Computed values

We ran r2SCAN+rVV10 on a (110)-oriented surface of ScNi₂Ga [Fm3̄m] (4.2-Å-thick slab) and found that its surface formation energy is 1.57 J/m2.

When a neutral Cu vacancy in Ag5CuSn2 [Fmm2] (32-atom cell, from the pure elements) is calculated with r2SCAN+SOC (remark: doubtful: it includes the strain energy of another functional's geometry), the energy of formation is 0.09 eV.

When a (100)-oriented surface of TiMo₆ [Fmmm] (7.8-Å-thick slab) is calculated with HSE06, the WF is 3.80 eV.

When the La_{In}⁰ defect (8-fold site) in La₃Zn₈In₃ [C2/m] (28-atom cell, chemical potentials of the pure elements) is calculated with r2SCAN, the energy of formation is 0.86 eV.